| crystal | case | theory | remark | result |
|---|---|---|---|---|
| bare silicon (001) wafer surface, 2×1 reconstructed | reaction BH3(g) → BH2* + H* (dissociative adsorption) at facing atoms of two dimer rows (bare Si and bare Si), 2.36 nm² cell | RPBE//r2SCAN+rVV10 | not checked against measurements | precursor-state adsorption energy before reaction (negative = bound) -1.07 eV |
| α-cristobalite SiO2(101) with 4.9 single silanols per nm² | reaction Hf-O-H* + GaMe3 → Hf-O-GaMe2* + CH4 (next cycle's ligand exchange; following O-H* + HfCl4 → O-HfCl3* + HCl and then O-HfCl3* + H2O → O-HfCl2(OH)* + HCl and then O-HfCl2(OH)* + H2O → O-HfCl(OH)2* + HCl and then O-HfCl(OH)2* + H2O → O-Hf(OH)3* + HCl; the grafted Hf is bonded to one O and one OH of the surface), 1.63 nm² cell | r2SCAN+rVV10 | not checked against measurements | precursor-state adsorption energy before reaction (negative = bound) -0.89 eV; overall reaction energy, from separated reactants to separated products -1.46 eV; E(separated products, best site found) − E(separated reactants) -1.61 eV; E(adsorbed products) − E(separated reactants), before desorption -1.59 eV; desorption energy E_des (gaseous product) 0.13 eV |